[PBEsol] Sc-substituted GaN in the zinc blende structure, with a Sc cation site fraction of 41.7%, stress-free, one quasi-random Ga28Sc20N48 cell: a lattice parameter = 4.644 Å
[ωB97M-V//ωB97X-D3(BJ)] gaseous BMe(NEtMe), name: (ethylmethylamido)(methyl)boron (remark: more diffuse functions might bind the anion more; the ion is at best metastable): boron 2p content of the orbital containing the added electron in the relaxed negative ion = 51 %, boron 2s content of the orbital containing the added electron in the relaxed negative ion = 22 %, hydrogen 1s content of the orbital containing the added electron in the relaxed negative ion = 7 %, carbon 2p content of the orbital containing the added electron in the relaxed negative ion = 4 %, portion of the geometry-optimised anion's extra-electron orbital falling outside the shells occupied in the free atoms = 12 %, r_rms of the extra electron's orbital in the relaxed anion = 2.1 Å
[r2SCAN+rVV10] tricarbonyl(2,3-dimethylbutadiene)ruthenium adsorbed on TiN(111), with a full layer of O in the places of the next N, and H on one O in three, coverage 1.08 per nm², intact (remark: an idealized termination): shortest nonbonded C···H distance between adsorbate C and surface H = 2.25 Å
[r2SCAN + Landauer transport] Ir/TiC/Ir trilayer of fcc Ir(111) and rock-salt TiC(001), the TiC being 4 atomic planes thick, listed from the bottom up, matched at 16:11:16 surface cells, strained by up to 1.3%, each crystal's close-packed rows turned from the last one's by 4° then 4°, the two leads twinned (remark: this method missed its lab check on sharp joins of pure metals; an idealized interface; a lower structure may exist): RA product = 2.84 fΩ m², average reflection probability R = 84.2 %, area-normalized Landauer conductance = 0.2970 ×10¹⁵ S/m²
[LDA] tetragonal (P42/nmc) ZrO2 with Gd on 12.5% of the cation sites and F on 6.25% of the anion sites, stress-free, one quasi-random Zr28Gd4O60F4 cell (remark: not checked against measurements): mean electronic dielectric constant = 5.30
[LAK on r2SCAN geometries] amorphous oxide with a metal composition of In:Ga:Zn = 1:3:6, Zn atom (bonded to 3 O; to 4 O without the defect; 2.36 Å from the defect) at an O vacancy holding one H (charge -1; as H on metal; the missing O was bonded to 1 In, 1 Ga and 1 Zn; nearest metals Ga at 2.1 Å, Zn at 2.3 Å, Zn at 3.1 Å, In at 3.4 Å and Zn at 3.5 Å) (remark: such values missed their lab check; a learned potential made the glass; it may ionize in a larger cell; metals trap two of the electrons, and in HSE06 such forms are almost never as stable as charge +1): nuclear quadrupole coupling constant C_Q of ⁶⁷Zn = 49.2 MHz
[r2SCAN] amorphous oxide with a metal composition of In:Ga:Zn = 2:1:2, Ga atom (neighbours O at 1.82, 1.91, 1.95, 1.95 and 2.25 Å; nearest metal Zn at 2.98 Å), defect-free, quenched sample 2 (remark: not checked against measurements; a learned potential made the glass): initial-state Ga 1s core-level shift (CLS) from the mean Ga binding energy in the defect-free film = 0.10 eV
[PBE0-D3(BJ)//ωB97X-D3(BJ)] the gas-phase dissociation GeH2(SMe2) → GeH(SMe2) + H (remark: not checked against measurements): D_0 = 2.85 eV
[ωB97M-V//r2SCAN+rVV10] hydroxylated monoclinic ZrO2(-111) with 4.5 bridging OH/nm², reaction O-H* + BCl3 → O-BCl2* + HCl (first ligand exchange), 1.33 nm² cell (remark: r2SCAN+rVV10 missed its lab check on barriers): activation energy from the adsorbed state = 1.18 eV, transition state energy with respect to the isolated reactants = -1.23 eV, Eb,rev from an intermediate state = 1.73 eV
[r2SCAN] polar orthorhombic HfO2 (space group Pca2_1) with 3.12% of the cations replaced by Gd and 3.12% by Ta, stress-free, one quasi-random Hf30GdTaO64 cell (remark: not checked against measurements): a lattice parameter = 5.255 Å, lattice parameter b = 5.039 Å, c-axis length = 5.068 Å
[optB88-vdW//rev-vdW-DF2] dissociation of adsorbed CHNH2 into adsorbed CNH2 and H on Ni(111) (remark: the same calculation in rev-vdW-DF2 missed its lab check): activation energy (Ea) relative to the adsorbed reactant state = 0.23 eV
[r2SCAN] Rh (Fm-3m, #225), free-standing (110) nanofilm (thickness 2.29 nm), 17 atomic layers, 300 K, current along [1-10], by projection on atomic spheres (remark: magnetic here, unlike the bulk, perhaps spuriously; functionals differ widely on its moments): relative contribution of atomic layer 7 from the top to the ballistic conductance = 6.1 %, relative contribution of atomic layer 8 from the top to the ballistic conductance = 5.8 %, relative contribution of atomic layer 9 from the top to the ballistic conductance = 5.6 %
[r2SCAN+SOC + Boltzmann transport with a constant relaxation time] YZnGe (P6_3/mmc, #194), r2SCAN structure (remark: the same calculation in r2SCAN missed its lab check on Hall coefficients for a constant mean free path; the mean Hall coefficient's sign depends on the scattering that is assumed): normal Hall coefficient at 295 K (low field along a, negative for n-type conduction) = 1.67 ×10⁻¹⁰ m³/C, low-field ordinary RH (295 K, H ∥ c) = 3.35 ×10⁻¹⁰ m³/C, direction-averaged ordinary low-field Hall coefficient RH at 295 K (negative for electrons) = 2.23 ×10⁻¹⁰ m³/C
[PBE0-D3(BJ)/SMD//B3LYP-D4] HF-mediated Si–N bond breaking with H3O⁺ participation in the Si(NH2)F2-N(SiH3)2 cluster model of SiN_x in aqueous media, 3 further explicit waters, etchant at 1 mol/L, its parts already together, associative path (remark: this method missed its lab check; the change with temperature is unreliable; probably overstates the barrier, as another protonated group would leave first; ωB97M-V's Si-N barriers are far below those from measured etch rates): base-10 logarithm of the per-bond Eyring rate in s⁻¹ at 80 °C and a pre-associated etchant concentration of 1 mol L⁻¹ = 8.2
[scalar-relativistic r2SCAN] an isolated pair of neutral Cr and Tc atoms, lowest electronic state found, head-on collision, by centre-of-mass energy (remark: not checked against measurements): distance of closest approach at 300 eV = 0.794 Å, distance of closest approach at 1000 eV = 0.592 Å, distance of closest approach at 3000 eV = 0.4104 Å
[RPBE] pseudomorphic Co/Re(0001) (remark: the same calculation in r2SCAN+rVV10 missed its lab check on wetting): energy cost per film atom of growing monolayer 1 from strain-free bulk metal (negative when wetting is favoured) = 0.04 eV, layer 2 addition energy per atom, relative to the equilibrium bulk metal = 0.20 eV, layer 3 addition energy per atom, relative to the equilibrium bulk metal = 0.24 eV, Δγ for the first monolayer, bulk-metal reference = 0.08 J m⁻², −E_ads per atom for the first monolayer, relative to free atoms (positive = bound) = 4.32 eV, E_buried − E_overlayer per film atom, for the first monolayer under the top substrate layer = 0.51 eV
[PBEsol] NaCl-type HgTe, r2SCAN structure (remark: without dispersion, so weakly bound layers or chains may lie too far apart; the lattice has imaginary phonons at 295 K in one or more functionals): Sharvin conductance per unit area through the (001) plane = 0.629 ×10¹⁵ S/m², Sharvin conductance per unit area through the (110) plane = 0.701 ×10¹⁵ S/m², Sharvin conductance per unit area through the (111) plane = 0.719 ×10¹⁵ S/m²
[r2SCAN + Landauer transport] substitutional Ta on Ru sites at the Σ3 (112)[1-10] STGB in CsCl-structured RuAl, 4.59 solute atoms per nm² (remark: this method missed its lab check on pure metals' clean boundaries; the solute changed the boundary's structure; may not be converged): ΔγGB (specific resistance change from the clean GB) = 1.09 fΩ m², RA product = 1.75 fΩ m², average reflection probability R = 70.5 %, area-normalized Landauer conductance = 0.4029 ×10¹⁵ S/m²
[r2SCAN] amorphous oxide with a metal composition of In:Ga:Zn = 1:2:1, O atom (neighbours Ga at 1.86 Å (which has 4 O), Zn at 1.95 Å (3 O), In at 2.10 Å (5 O); 2.91 Å from the defect) at an O vacancy (charge +1; the missing O was bonded to 2 Ga and 1 Zn; nearest metals Ga at 1.9 Å, Zn at 1.9 Å, Ga at 1.9 Å, Ga at 3.1 Å and Ga at 3.3 Å) (remark: a learned potential made the glass; the structure isn't a minimum in HSE06; this form is never the stable one in HSE06): s contribution to the local spin moment in the PAW sphere = 0.002 electrons, p component of the local spin magnetization in the PAW sphere = 0.031 electrons
[rev-vdW-DF2] 5-layer WSe2 with AbA BcB AbA CaC AbA stacking, sites lettered from the bottom, anions in capitals (remark: not checked against measurements): difference in mean electrostatic potential at the atomic sites (layer 2 minus layer 1, counted from the bottom) = -40.7 mV, difference in mean electrostatic potential at the atomic sites (layer 3 minus layer 2, counted from the bottom) = 51.5 mV, difference in mean electrostatic potential at the atomic sites (layer 4 minus layer 3, counted from the bottom) = 51.9 mV, difference in mean electrostatic potential at the atomic sites (layer 5 minus layer 4, counted from the bottom) = -60.7 mV
[rev-vdW-DF2//r2SCAN+rVV10] F-adsorbed NiSi(010) (0.9 atoms/nm² on the bare surface, Pnma setting with b shortest), reaction HF(g) → F(surface) + 1/2 H2(g), 1.13 nm² cell (remark: not checked against measurements; a rebuilt layer, which a real surface needn't reach; the starting surface has a lower form): mean reaction energy between zero coverage and this coverage = -1.69 eV
[r2SCAN ΔSCF on HSE06 geometries] m-HfO2(001) on a-SiO2, O atom (bonded to 1 Si at 1.64 Å and 2 Hf at 2.15 to 2.19 Å; 2.4 Å from the defect's centre; 0.2 Å into the amorphous SiO2 from the interface) at an O vacancy (charge -1; spin moment 1 μB; 0.5 Å into the monoclinic HfO2 from the interface) in a stack (remark: atoms' shifts narrowly missed their lab check; one small model of the interface; the mean of any spin-split line; includes this model's interface dipole): O 1s CLS vs. the average BE in the defect-free m-HfO2 interior = 0.44 eV
[r2SCAN+rVV10] NH2 adsorbed on bare cubic TaN(100), distorted, coverage 0.65 per nm², intact (remark: the thin slab distorts; the surface is metastable, as it has a lower form): surface distortion energy = 0.66 eV, adsorbate distortion energy = 0.03 eV, E_int between the deformed adsorbate and surface = -4.42 eV, non-local van der Waals contribution to the adsorption energy = -0.15 eV, ZPE change on adsorption = 0.21 eV, highest harmonic wavenumber of the adsorbate = 3555 cm-1
[r2SCAN+rVV10] amorphous Al2O3 with 7.2 OH per nm², MoCl5 adsorbed on a full inhibitor layer of butylphosphonic acid (bound by BuPO3H2 + OH* → PC4H10O3* + H2O; 5.4 per nm²), less one molecule per cell,, 1.11 nm² cell (remark: one patch of a glass that a learned potential made; the reference layer relaxed to a lower form; the slab has a lower form): nearest-neighbor distance from the molecule's Cl to surface H = 2.21 Å, shortest molybdenum–oxygen distance, from the molecule to an inhibitor = 1.94 Å, h(Mo) of the precursor above the uppermost heavy atom of the unperturbed layer = -2.4 Å, q_Bader of the adsorbed molecule = -0.29 e